Calculated properties

Ge3SSe2Y6 (No. 12) by r2SCAN meta-GGA → real part of the relative permittivity at 633 nm 4.8, imaginary part of the dielectric function at 633 nm 10
Y-Cu-Ga compound YCuGa2 (No. 166) by r2SCAN meta-GGA → reflectance dip wavelength 480 nm, reflectivity at the dip wavelength 38 %
Nb-Au-Zn compound NbAu2Zn (No. 123) by r2SCAN meta-GGA → ρλ along the worst axis 12.1 ×10⁻¹⁶ Ω m²
Ag2Ga2S3Se (No. 5) by r2SCAN meta-GGA → Ag 4d orbital occupancy per atom 9.8, band center ε_4d − E_VBM of occupied Ag states -2.98 eV, Ga 4s orbital occupancy per atom 1.0, band center ε_4s − E_VBM of occupied Ga states -7.95 eV, Ga 4p orbital occupancy per atom 1.7, Se 4p orbital occupancy per atom 4.6
CeOsSi (P4/nmm) by r2SCAN meta-GGA → compression modulus 84 GPa
Ca-Pd-Cu-Sn compound CaPd4CuSn2 (No. 166) by r2SCAN meta-GGA → DOS(E_F) (with SOC) 0.42 per eV per atom
Ir-Cu-Ga compound Ir2CuGa (No. 225) by r2SCAN meta-GGA → mean net atomic charge of Ir from Bader analysis -0.61 e, mean net atomic charge of Cu from Bader analysis 0.36 e, mean net atomic charge of Ga from Bader analysis 0.86 e
Rb2KMg2Cl7 (rubidium potassium magnesium chloride) (No. 139) by r²SCAN+rVV10 → nearest-neighbour bond length d(Mg–Cl) 2.47 angstrom, nearest-neighbour bond length d(Rb–Cl) 3.24 angstrom, nearest-neighbour bond length d(K–Cl) 3.45 angstrom
La-Ga compound La3Ga (No. 221) by r2SCAN meta-GGA → real part of the relative permittivity at 633 nm -13, imaginary part of the dielectric function at 633 nm 32
V-Al compound V5Al2 (No. 12) by r2SCAN meta-GGA → atomic volume 14.1 Å^3/atom
half-Heusler CoSnTa by r2SCAN meta-GGA → band gap pressure coefficient 4.4 meV/GPa, calculated band gap volume deformation potential -0.79 eV, calculated change in the smallest direct energy gap per unit volumetric strain -0.92 eV, K 180 GPa
Y-In-Ga compound YInGa2 (No. 123) by r2SCAN meta-GGA → Drude plasma energy ħΩ_p 6.39 eV, RMS Fermi velocity 9.49 ×10⁵ m/s, product of electrical resistivity ρ and carrier mean free path λ 12.3 ×10⁻¹⁶ Ω m², minimum unscreened plasma frequency 5.94 eV, maximum plasma energy ħω_p 7.21 eV, best-axis ρλ 9.76 ×10⁻¹⁶ Ω m²